DFT results

Task: estimate the DFT (LDA) result for a (100) slab of tetragonal YC2 (space group I4/mmm) (3.6-Å-thick slab) (remark: doubtful: it includes the strain energy of another functional's geometry).
Answer: surface energy 1.31 J/m²

Task: estimate the DFT-PBE result for a (100) slab of tetragonal LaRhSi3 (space group I4mm) (12.7-Å-thick slab) (remark: doubtful: it includes the strain energy of another functional's geometry).
Answer: surface energy 1.11 J/m²

Task: estimate the DFT-PBE result for a (001) slab of CrB-type SrSi (space group Cmcm) (10.1-Å-thick slab).
Answer: surface energy 0.62 J/m²

Task: estimate the DFT-PBE result for the (111) surface of L12 Fe3Pt (space group Pm-3m) (6.5 Å film).
Answer: surface energy 1.90 J/m²

Q: What does WC give for a (100) slab of tetragonal LiCoAs (space group P4/nmm) (9.4-Å-thick slab) (remark: doubtful: it includes the strain energy of another functional's geometry)?
A: The surface energy is 1.23 J/m².

Q: What does DFT-PBEsol give for a (10-10) slab of trigonal Ta2NbC3 (space group P-3m1) (13.7-Å-thick slab) (remark: doubtful: it includes the strain energy of another functional's geometry)?
A: The surface energy is 3.61 J/m².

Q: What does DFT-r2SCAN give for a (110) slab of chalcopyrite CdGeAs2 (space group I-42d) (4.3-Å-thick slab)?
A: The surface energy is 0.48 J/m².

Task: estimate the DFT (LDA) result for the (110) surface of Heusler TiRu2Al (space group Fm-3m) (12.8 Å film) (remark: doubtful: it includes the strain energy of another functional's geometry).
Answer: surface energy 2.66 J/m²

Q: What does PET-OMat-S (machine-learned potential) give for a (010) slab of monoclinic IrCu5Al4 (space group C2/m) (8.0-Å-thick slab)?
A: The surface energy is 1.36 J/m².

Q: What does PBE+D3(BJ) give for a (001) slab of monoclinic MgSiO3 (space group C2/m) (16.7-Å-thick slab) (remark: doubtful: it includes the strain energy of another functional's geometry)?
A: The surface energy is 1.95 J/m².

Q: What does WC give for a (100) slab of orthorhombic HfNiSi2 (space group Pmn21) (5.7-Å-thick slab) (remark: doubtful: it includes the strain energy of another functional's geometry)?
A: The surface energy is 1.71 J/m².

Q: What does DFT-r2SCAN give for a (010) slab of orthorhombic Nb6AsP5 (space group Imm2) (5.0-Å-thick slab) (remark: doubtful: it includes the strain energy of another functional's geometry)?
A: The surface energy is 2.92 J/m².

Task: estimate the SevenNet-0 (machine-learned potential) result for a (11-20) slab of hexagonal TiNbN2 (space group P-6m2) (5.8-Å-thick slab).
Answer: surface energy 2.38 J/m²

Task: estimate the DFT-PBEsol result for a (10-10) slab of trigonal In3Al3SbP2As3 (space group P31m) (12.4-Å-thick slab).
Answer: surface energy 0.59 J/m²

Q: What does DFT (LDA) give for the (110) surface of CrB4 (space group Immm) (7.2 Å film) (remark: doubtful)?
A: The surface energy is 2.84 J/m².

Q: What does PET-OMat-S (machine-learned potential) give for a (11-20) slab of rhombohedral PbSnSeTe (space group R3m) (6.6-Å-thick slab)?
A: The surface energy is 0.35 J/m².

Task: estimate the EAM (force field) result for a (001) slab of monoclinic ordered W0.5Mo0.5 (space group P21/m) (20.7-Å-thick slab).
Answer: surface energy 2.49 J/m²

Task: estimate the DFT-PBE result for a (11-20) slab of rhombohedral Al2O3 (space group R3m) (7.5-Å-thick slab) (remark: doubtful: it includes the strain energy of another functional's geometry).
Answer: surface energy 1.48 J/m²
In experiments on Al2O3 (phase not stated), the mean surface energy is 0.905 J/m² (polycrystal).

Q: What does rSCAN give for a (11-20) slab of rhombohedral NaBiF4 (space group R-3m) (6.0-Å-thick slab) (remark: doubtful: it includes the strain energy of another functional's geometry)?
A: The surface energy is 0.36 J/m².

Q: What does PET-MAD-S 1.6 (machine-learned potential) give for a (010) slab of orthorhombic TiTaAl4 (space group Amm2) (3.9-Å-thick slab)?
A: The surface energy is 1.95 J/m².

Task: estimate the MACE-MPA-0 (machine-learned potential) result for a (001) slab of rock-salt MnO (8.9-Å-thick slab) (remark: not the ground state).
Answer: surface energy 0.62 J/m²

Q: What does revPBE give for a (0001) slab of C40 NbSi2 (8.8-Å-thick slab) (remark: doubtful: it includes the strain energy of another functional's geometry)?
A: The surface energy is 2.10 J/m².

Task: estimate the PET-OMAD-S (machine-learned potential) result for a (010) slab of monoclinic ordered Zr0.25Ti0.75N (space group C2/m) (7.6-Å-thick slab).
Answer: surface energy 2.90 J/m²

Q: What does RPBE give for the (11-20) surface of Al2PAs (space group R3m) (7.9 Å film) (remark: doubtful: it includes the strain energy of another functional's geometry)?
A: The surface energy is 0.66 J/m².